Calculations on molybdenum monophosphide (space group P-6m2) (WC-type structure, in tension along [2-1-10], other stresses relaxed) with r²SCAN yield a bond distance r_Mo–P (bond with the largest elongation, ε_tensile = 12.5%) of 2.527 Å, a bond distance r_Mo–P (bond with the largest elongation, ε_tensile = 15%) of 2.538 Å, a bond distance r_Mo–P (bond with the largest elongation, ε_tensile = 17.5%) of 2.549 Å, a bond distance r_Mo–P (bond with the largest elongation, ε_tensile = 20%) of 2.560 Å, a bond distance r_Mo–P (bond with the largest elongation, ε_tensile = 22.5%) of 2.571 Å and a bond distance r_Mo–P (bond with the largest elongation, ε_tensile = 25%) of 2.580 Å.